DFT results

a-HfSiO4, reaction Hf-O + HCl → Hf-Cl + H-O of one molecule with one Hf-O bond, at one 1.99 Å bond picked for a low transition state, with the attacked Hf bonded to 5 O, and the leaving O to 1 Si and 1 Hf at an angle of 109° to the bond, with the molecule beside it, before it reacts
functional: r2SCAN+rVV10
remark: a learned potential made the glass
net Bader charge of the hafnium atom under attack: 2.60 e
q_Bader(leaving O): -1.46 e
q_Bader(Cl of the molecule): -0.41 e
AIM charge on the hydrogen atom being transferred: 0.39 e